Simulation summary

crystal	symmetry	system	theory	remark	result
β-Si3N4 (0001) facet functionalized with NH2 at 6.0/nm² and NH at 6.0/nm²	-	Cl atom (in Cl4Si2; bonded to Si; one of 4 alike) of the adsorbed product of the step N-Si(SiCl3)Cl2* + H → N-Si(SiCl3)Cl* + HCl (earlier: Si2Cl6 binds at N-H and loses Cl as HCl; SiCl3 = trichlorosilyl), surface coverage 0.67 nm⁻²	PBEsol ΔSCF on r2SCAN+rVV10 geometries	its lab check passed, but had no case like this; the product may have lower forms	Cl 2p3/2 core-level binding energy (CLBE, from the surface's pre-adsorption vacuum level, aligned to one measured peak) 204.41 eV
hexagonal AuSn	P63/mmc	cleavage fracture on (0001) planes, isostructural with NiAs, split between atomic planes initially 1.40 Å apart, exposing Sn on one face and Au on the opposite face	RPBE on rescaled r2SCAN geometries	not checked against measurements	unrelaxed work of separation (both surfaces combined) 1.363 J m-2; ideal cleavage strength (rigid separation, estimated at the opening where the r2SCAN stress peaks) 8.69 GPa
hexagonal BN	-	Al_B-Be_B pair, at the measured lattice, charge +1, spin 1, about C1 symmetry, nucleus: N with 2 B at 1.44 to 1.45 Å and 1 Be at 1.58 Å, 2.73 Å from the atom with the most spin	DFT-HSE06	-	isotropic part of the nitrogen-14 hyperfine tensor 6.88 MHz; ¹⁴N anisotropic hyperfine constant b (A∥ = a + 2b) 10.8 MHz; C_Q(¹⁴N) 3.92 MHz; asymmetry parameter of the electric-field-gradient (EFG) tensor 0.64; site spin magnetisation (Voronoi-cell integration) 0.436 electrons; s contribution to the site's PAW-sphere spin magnetisation 0.010 electrons
solution-phase reaction [TaO(C6H4O2)(OH)2(H2O)]⁻ + C6H6O2 ⇌ [Ta(C6H4O2)2(OH)2]⁻ + 2 H2O in water	-	ligand, in any protonation state: catecholate	LC-ωPBE-D3(BJ)/SMD//B3LYP-D4 with no outer waters	not checked against measurements, and ωB97M-V/SMD's mean absolute error on binding constants is 9.3 log units	log K at 25 °C 8.1
gas-phase protolysis Pt(CH3)2(cod) + CH3CH2OH → Pt(CH3CH2O)(CH3)(cod) + CH4	-	cod: 1,5-cyclooctadiene	transition-state theory with Eckart tunneling on PBE0-D3(BJ)//ωB97X-D3(BJ)	the same calculation in ωB97M-V missed its lab check on rates	common logarithm of the high-pressure limiting rate coefficient in cm³ molecule⁻¹ s⁻¹ at 100 °C -31.4; common logarithm of the high-pressure limiting rate coefficient in cm³ molecule⁻¹ s⁻¹ at 200 °C -28.3; common logarithm of the high-pressure limiting rate coefficient in cm³ molecule⁻¹ s⁻¹ at 300 °C -26.1; common logarithm of the high-pressure limiting rate coefficient in cm³ molecule⁻¹ s⁻¹ at 400 °C -24.5
reaction Co(iPr-amd)2(g) + 8 O3(g) → Co(s) + 12 CO2(g) + 4 HCN(g) + 15 H2(g)	-	iPr-amd: N,N'-diisopropylacetamidinate	r2SCAN+rVV10//rev-vdW-DF2	this method missed its lab check, putting depositions too far uphill	ΔE_rxn (electronic) -48.39 eV; reaction free energy at 200 °C with each gas at 1 bar -65.26 eV; reaction free energy at 300 °C with each gas at 1 bar -68.16 eV; reaction free energy at 400 °C with each gas at 1 bar -71.08 eV
GeO2 with an amorphous structure	-	one HF molecule, most stable location in one simulation box, center-to-nearest-atom distance in undisturbed glass: 2.43 Å, shortest contact: H···O 1.50 Å	rev-vdW-DF2 on r2SCAN+rVV10 geometries	not checked against measurements; a learned potential made the glass	energy of solution from the gas phase (negative if energetically favourable) -0.50 eV
SiH(CH3)3* → Si(CH3)3* + H*, Ir(111), 2.5 Me-amd nm⁻² precoverage	-	1.61 nm² cell, Me-amd: N,N'-dimethylacetamidinate	harmonic transition-state theory on RPBE//rev-vdW-DF2	the path may rise further; only an estimate, as no saddle converged; may be too fast, as any rise to the separated fragments isn't counted; the reactant is unbound in this method, so this means little	log10 of the rate constant of the forward reaction in s⁻¹ at 200 °C 12.3; log10 of the rate constant of the forward reaction in s⁻¹ at 300 °C 12.3; log10 of the rate constant of the forward reaction in s⁻¹ at 400 °C 12.4
monolayer-H-terminated 4H-SiC(000-1), one H per surface C atom, after adsorbing 8.1 H per nm²	-	reaction 1/2 H2(g) → H(surface), cell area 0.98 nm²	HSE06//r2SCAN+rVV10	r2SCAN+rVV10 missed its lab check on metals; a rebuilt layer, which a real surface needn't reach; on the hexagonally stacked one of this polytype's two terraces	average reaction energy from zero to this coverage 0.16 eV; mean differential reaction energy over the coverage step from 6.1 per nm² to this coverage 0.34 eV
O dangling bond (backed by one Al and one H) with added H near the interface of amorphous Al2O3 on monolayer WSe2	-	a-Al2O3 side of interface 2, d = 0.8 Å	HISS	one site in one model; a lower structure may be missing; not checked against measurements	passivation energy relative to molecular H2, E_F at mid-gap of single-layer WSe2, negative when exothermic -1.02 eV
Ru2Al3	I4/mmm	Hf migration by the vacancy mechanism, starting from Hf on Ru's site and a vacancy of Ru, whose lowest pair has Hf moved to Al's site	RPBE on r2SCAN geometries	not checked against measurements; an upper bound; activation energies built on it missed their lab check	migration barrier within the (001) plane 2.88 eV; upper bound on the barrier to 3D long-range migration, E_m 6.30 eV; highest transition-state energy among the impurity hops, referenced to the ground-state impurity–vacancy complex 1.61 eV
the reaction cyclo[C(CH3)(O)CHCHCHCH]* → CH3C(O)CHCHCHCH* on Pt(111)	-	-	harmonic transition-state theory on optB88-vdW//rev-vdW-DF2	the same calculation in rev-vdW-DF2 missed its lab check on barriers	log10 of the rate constant of the forward reaction in s⁻¹ at 200 °C 5.5; log10 of the rate constant of the forward reaction in s⁻¹ at 300 °C 6.9; log10 of the rate constant of the forward reaction in s⁻¹ at 400 °C 8.0; log10 k_b(300 °C) in s⁻¹, backward reaction 2.0